DFT results

ZnIr6Ti5 (Immm, orthorhombic) by DFT (PBEsol) -> density of states within about 0.4 eV of the Fermi level 0.684 states/eV per atom, shear modulus (Hill average) 95.16 GPa, Young's modulus (Hill average) 252.8 GPa, Poisson's ratio (Hill average) 0.328, longitudinal speed of sound in a polycrystal 5.153 km/s, transverse speed of sound in a polycrystal 2.605 km/s
InAuZr (P6_3/mmc, hexagonal), neutral antisite zirconium on the gold sublattice (ZrAu), 36-atom simulation cell by r2SCAN+SOC -> density of states within about 0.4 eV of the Fermi level 0.501 states/eV per atom
TiNb2Ru3 (P4/mmm), Ta substituting for Ti, 1 in 4 by DFT-LDA -> density of states within about 0.4 eV of the Fermi level 0.944 states/eV per atom
YAgAl (P31m) by optB86b-vdW -> density of states within about 0.4 eV of the Fermi level 0.603 states/eV per atom
Co2LuY3Mg3 (Pm, monoclinic) by optB88-vdW -> density of states within about 0.4 eV of the Fermi level 0.913 states/eV per atom
Nb4SrLi3O12 (Im-3, cubic), neutral antisite strontium on the lithium sublattice (SrLi), 40-atom simulation cell by r2SCAN-L -> density of states within about 0.4 eV of the Fermi level 0.185 states/eV per atom
Nb2TiSe6, As substituting for Se (next to 1 Nb and 2 Ti) in a sheet, 1 in 18 by r2SCAN+rVV10 -> density of states within about 0.4 eV of the Fermi level 0.452 states/eV per atom
NiAs-type titanium(II) sulfide, substitutional lithium on the titanium site (LiTi), 1 out of 18 by DFT (PBEsol) -> density of states within about 0.4 eV of the Fermi level 0.597 states/eV per atom
Ni4LaB (P6/mmm, hexagonal), substitutional carbon on the boron site (CB), 1 out of 6 by r2SCAN+SOC -> density of states within about 0.4 eV of the Fermi level 0.568 states/eV per atom
AlFe3N4 (R3m, rhombohedral) by DFT (PBEsol) -> density of states within about 0.4 eV of the Fermi level 0.593 states/eV per atom, spin polarisation near the Fermi level -4.62 %
In2ZnMg6 (P-62m, hexagonal) by DFT-LDA -> density of states within about 0.4 eV of the Fermi level 0.379 states/eV per atom
Ru2B3 (P6_3/mmc, hexagonal) by AM05 -> density of states within about 0.4 eV of the Fermi level 0.217 states/eV per atom
Al3MgBa2Ge4 (P-4m2, tetragonal) by r2SCAN meta-GGA -> density of states within about 0.4 eV of the Fermi level 0.261 states/eV per atom
InSn3Ge11C3 (P1, triclinic), widely separated impurity pair by r2SCAN+rVV10 -> density of states within about 0.4 eV of the Fermi level 0.121 states/eV per atom
A15 trichromium silicide, substitutional niobium on the chromium site (NbCr), 1 out of 24 by HISS -> density of states within about 0.4 eV of the Fermi level 0.405 states/eV per atom
Rh6HfSb (P4/mmm, tetragonal), substitutional copper on the rhodium site (CuRh) (site 2 of 2), 1 out of 24 by DFT (PBEsol) -> density of states within about 0.4 eV of the Fermi level 0.771 states/eV per atom
Sc4IrNiCu2 (R-3m) by BEEF-vdW -> density of states within about 0.4 eV of the Fermi level 0.706 states/eV per atom
NiCaAsN (P4/nmm, tetragonal), substitutional titanium on the calcium site (TiCa), 1 out of 8 by r2SCAN meta-GGA -> density of states within about 0.4 eV of the Fermi level 0.363 states/eV per atom
L12 Ru3Nb (Pm-3m, cubic), substitutional zirconium on the niobium site (ZrNb), 25% Zr substitution by HSE12 -> density of states within about 0.4 eV of the Fermi level 0.758 states/eV per atom
GaCuHf (P-62m, hexagonal) by DFT (PBEsol) -> density of states within about 0.4 eV of the Fermi level 0.349 states/eV per atom
CoFeP4 (P2/m, monoclinic), substitutional boron on the phosphorus site (BP) (next to 2 Co, 1 Fe and 1 P), 1 out of 16 by DFT (PBEsol) -> density of states within about 0.4 eV of the Fermi level 0.287 states/eV per atom, spin polarisation near the Fermi level -1.02 %, net spin moment of the cell 0.727 μB, largest spin moment on one atom 0.207 μB
SrPd4In6 (I-42m), Ag substituting for Pd, 1 in 12 by optB88-vdW -> density of states within about 0.4 eV of the Fermi level 0.434 states/eV per atom
Al3Pd2Co (P4/mmm, tetragonal) by r2SCAN meta-GGA -> density of states within about 0.4 eV of the Fermi level 0.367 states/eV per atom, spin polarisation near the Fermi level -0.86 %, largest spin moment on one atom 0.782 μB
Ru2O5 (C2/c) by BLYP -> density of states within about 0.4 eV of the Fermi level 0.632 states/eV per atom
Sn2WNb5 (P-4m2, tetragonal) by r2SCAN meta-GGA -> density of states within about 0.4 eV of the Fermi level 0.911 states/eV per atom
Ir3W (Pm-3m, cubic), neutral missing iridium atom (VIr), 32-atom simulation cell by DFT (PBEsol) -> density of states within about 0.4 eV of the Fermi level 0.693 states/eV per atom
Pt2S3 (platinum sesquisulfide) (C2/m, monoclinic) by rVV10 -> density of states within about 0.4 eV of the Fermi level 0.272 states/eV per atom
CuNbSe2 (P6_3mc, hexagonal), neutral hydrogen at an interstitial site (H_{i}), 32-atom simulation cell by r2SCAN meta-GGA -> density of states within about 0.4 eV of the Fermi level 0.254 states/eV per atom
Ni5CuSe8 (F-43m, cubic), substitutional tin on the nickel site (SnNi) (4-fold site), 20% Sn substitution by r2SCAN+rVV10 -> density of states within about 0.4 eV of the Fermi level 0.592 states/eV per atom
Al3Pt2 (P-3m1, trigonal), substitutional indium on the aluminum site (InAl) (6-fold site), 1 out of 27 by HSE06 hybrid DFT -> density of states within about 0.4 eV of the Fermi level 0.161 states/eV per atom
VNbTa3 (C2/m, monoclinic), substitutional tungsten on the tantalum site (W_{Ta}) (next to 2 Nb, 8 Ta and 4 V), 16.7% W substitution by vdW-DF2 -> density of states within about 0.4 eV of the Fermi level 1.318 states/eV per atom
BaPtAl2 (R3m), neutral Al vacancy (site 1 of 2), 32-atom cell by r2SCAN meta-GGA -> density of states within about 0.4 eV of the Fermi level 0.622 states/eV per atom